Computed values

At the r²SCAN+rVV10 level, an unsupported (110) nanosheet of 2 cation layers taken from the Pbcn polymorph of SnO<sub>2</sub> (isostructural with α-PbO<sub>2</sub>) (indices based on a 4.7 × 5.7 × 5.2 Å unit cell, bare surfaces) (remark: not checked against measurements) shows a mean bond length in cation layer 1 (counted from the surface, mean of both faces) of 2.041 Å. At the r²SCAN+rVV10 level, a free-standing (100) film of 6 cation layers cut from antipolar orthorhombic (Pbca) Hf0.5Zr0.5O2 (indexed on a 10.0 × 5.2 × 5.1 Å cell, Hf and Zr in alternate planes, with 2 HF taken up on each face per 27 Å² cell) (remark: not checked against measurements) shows a mean bond length in cation layer 1 (counted from the surface, mean of both faces) of 2.110 Å, a mean bond length in cation layer 2 (counted from the surface, mean of both faces) of 2.142 Å and a mean bond length in cation layer 3 (counted from the surface, mean of both faces) of 2.141 Å. According to r²SCAN+rVV10, a freestanding anatase-phase (I41/amd) TiO<sub>2</sub> nanosheet with (100) faces and 8 cation layers (p(2×1), both faces with 2 O replaced by 2 Cl apiece, per 72 Å² cell) (remark: not checked against measurements) has a mean bond length in cation layer 1 (counted from the surface, mean of both faces) of 1.992 Å, a mean bond length in cation layer 2 (counted from the surface, mean of both faces) of 1.946 Å, a mean bond length in cation layer 3 (counted from the surface, mean of both faces) of 1.942 Å and a mean bond length in cation layer 4 (counted from the surface, mean of both faces) of 1.944 Å. At the r²SCAN+rVV10 level, a c-ZrO<sub>2</sub> (111) slab in vacuum (Fm-3m, 5 cation layers) (2 × (O → 2 F) per face per cell, cell area 45 Å²) (remark: not checked against measurements; the film left that phase as it relaxed, and what it became depends on the search) shows a mean bond length in cation layer 1 (counted from the surface, mean of both faces) of 2.087 Å, a mean bond length in cation layer 2 (counted from the surface, mean of both faces) of 2.134 Å and a mean bond length in cation layer 3 (counted from the surface, mean of both faces) of 2.139 Å.